PBE0-D3(BJ) predicts that the gas-phase reaction SiMe3(OMe) + NH3 → SiMe2(NH2)(OMe) + CH4 has a transition-state imaginary wavenumber (magnitude) of 1081 cm⁻¹, a r‡(N···H), breaking of 1.154 Å, a r‡(Si···C), breaking of 2.421 Å, a forming C-H bond length in the transition state of 1.570 Å and a forming Si-N bond length in the transition state of 1.866 Å.

PBE0-D3(BJ) predicts that the gas-phase reaction TiCl3(NEt2) → TiCl3(NHEt) + C2H4 has a transition-state imaginary wavenumber (magnitude) of 1567 cm⁻¹, a r‡(C···H), breaking of 1.276 Å, a r‡(N···C), breaking of 2.298 Å and a forming N-H bond length in the transition state of 1.554 Å.

PBE0-D3(BJ) gives the gas-phase reaction SiF3(NHiPr) → SiF3(NH2) + propene a transition-state imaginary wavenumber (magnitude) of 1726 cm⁻¹, a r‡(C···H), breaking of 1.285 Å, a r‡(N···C), breaking of 2.214 Å and a forming N-H bond length in the transition state of 1.485 Å.

PBE0-D3(BJ) gives the gas-phase reaction Si(OH)(OtBu)3 → Si(OH)2(OtBu)2 + Me2C=CH2 a transition-state imaginary wavenumber (magnitude) of 1356 cm⁻¹, a r‡(C···H), breaking of 1.243 Å, a r‡(O···C), breaking of 2.221 Å and a forming O-H bond length in the transition state of 1.434 Å.

PBE0-D3(BJ) predicts that the gas-phase reaction InH2(NHMe) → InH3 + HN=CH2 has a transition-state imaginary wavenumber (magnitude) of 708 cm⁻¹, a r‡(C···H), breaking of 1.720 Å, a r‡(In···N), breaking of 2.297 Å and a forming In-H bond length in the transition state of 1.880 Å.

PBE0-D3(BJ) gives the gas-phase reaction Ru(acac)3 + H2 → RuH(acac)2 + Hacac (acac: acetylacetonato) a transition-state imaginary wavenumber (magnitude) of 513 cm⁻¹, a d‡(H···H), breaking bond of 0.931 Å, a r‡(Ru···O), breaking of 3.161 Å, a forming O-H bond length in the transition state of 1.392 Å and a forming Ru-H bond length in the transition state of 1.671 Å.

PBE0-D3(BJ) predicts that the gas-phase reaction VBr4 + H2O → VBr3(OH) + HBr has a transition-state imaginary wavenumber (magnitude) of 761 cm⁻¹, a r‡(O···H), breaking of 1.306 Å, a r‡(V···Br), breaking of 2.917 Å, a forming Br-H bond length in the transition state of 1.598 Å and a forming V-O bond length in the transition state of 1.842 Å.

PBE0-D3(BJ) predicts that the gas-phase reaction PH2Ph → PH + C6H6 (remark: a structure keeps a stray imaginary mode) has a transition-state imaginary wavenumber (magnitude) of 490 cm⁻¹, a r‡(P···H), breaking of 2.031 Å, a r‡(P···C), breaking of 1.901 Å and a forming C-H bond length in the transition state of 1.137 Å.